Simulation summary

RbRhS2 (R-3m); WC (remark: doubtful: it includes the strain energy of another functional's geometry); formation energy per atom -0.80 eV/atom